Q: What does DFT-LDA give for 33R-SiC?
A: The lattice constant a is 3.067 Å, the lattice constant c is 82.77 Å, the density is 3.259 g/cm³, the mean distance to the nearest neighbour is 1.878 Å and the shortest distance from Si to another atom is 1.877 Å.
In the lab, it shows a = 3.08, c = 83.1 Å (33R). In the lab, SiC (moissanite (hexagonal), P63mc) shows a density of 3.2 g/cm³.

Q: What does DFT (PBE) give for MnFe2 (P-3m1, trigonal)?
A: The volume is 10 Å³ per atom.

Task: estimate the DFT (PBEsol) result for WMoN2 (P3m1, trigonal) (+1.5% biaxial strain in the (0001) plane).
Answer: density of states within about 0.4 eV of the Fermi level 0.393 states/eV per atom

Q: What does MACE-MPA-0 (machine-learned potential) give for In2PAs (P3m1, trigonal)?
A: The shear modulus (Hill average) is 24.89 GPa, the Young's modulus (Hill average) is 65.42 GPa, the elastic constant C11 is 93.38 GPa, the elastic constant C12 is 49.66 GPa, the elastic constant C13 is 32.62 GPa and the elastic constant C33 is 111.1 GPa.

Q: What does DFT (PBEsol) give for SrTiO3 (P4/mbm, tetragonal) (-1.6% biaxial strain in the (110) plane)?
A: The energy relative to the unstrained cell is 8.123 meV/atom and the mean in-plane stress, positive in tension is -6.814 GPa.

Task: estimate the DFT (PBEsol) result for MnRh2Lu (Fm-3m, cubic).
Answer: volume 16 Å³ per atom

Q: What does SevenNet-l3i5 (machine-learned potential) give for LaAlGe (I4_1md, tetragonal)?
A: The bulk modulus is 77 GPa.

Task: estimate the PET-OMat-S (machine-learned potential) result for ZrN (P6_3/mmc, hexagonal).
Answer: formation energy -1.8 eV per atom
As measured, ZrN (Fm-3m) has a formation enthalpy of -365.5 kJ/mol, or -1.894 eV/atom (298 K).

Task: estimate the r2SCAN meta-GGA result for Zr2TaNb2N5 (Imm2) (+1% uniaxial strain along [100]).
Answer: longest distance from N to its first shell of neighbours 2.307 Å and mean transverse strain -0.344 %

Q: What does PET-MAD-S 1.6 (machine-learned potential) give for CaGe6N8 (Imm2, orthorhombic)?
A: The bulk modulus is 89 GPa.

Q: What does SevenNet-l3i5 (machine-learned potential) give for Na2ZnMnO4 (P-6m2, hexagonal) (remark: without LO-TO splitting)?
A: The highest zone-center phonon is 447 cm⁻¹.

Q: What does DFT (PBE) give for BaPbSn2O6 (Amm2, orthorhombic) (-0.8% biaxial strain in the (001) plane)?
A: The volume is 14 Å³ per atom.

Task: estimate the DFT (PBEsol) result for InGaPAs (P3m1, trigonal) (+2.4% biaxial strain in the (0001) plane, other dimensions held) (remark: without LO-TO splitting).
Answer: highest zone-center phonon 304 cm⁻¹

Task: estimate the GW (G0W0 from PBE) result for Si2N2O (Cmc21) (+3% biaxial strain in the (100) plane).
Answer: theoretical band gap 6.7 eV

Task: estimate the DFT (PBE) result for Ge2SiN4 (Cc, monoclinic) (at 16 GPa).
Answer: electron effective mass 0.40 electron masses

Task: estimate the PET-OMAD-S (machine-learned potential) result for BaZrAl4Ge4 (P2/m, monoclinic) (-1.5% biaxial strain in the (001) plane, other dimensions held).
Answer: energy relative to the unstrained cell 5.147 meV/atom and mean in-plane stress, positive in tension -2.669 GPa